{"formula": "bcc Ba", "xc": "LAK", "longitudinal speed of sound [km/s]": 2.23, "transverse speed of sound [km/s]": 1.27, "Debye temperature [K]": 100, "observed": "longitudinal speed of sound = 2.16 km/s, transverse speed of sound = 1160 m/s, or 1.16 km/s (295 K), Debye temperature = 110 K (approximate value)"}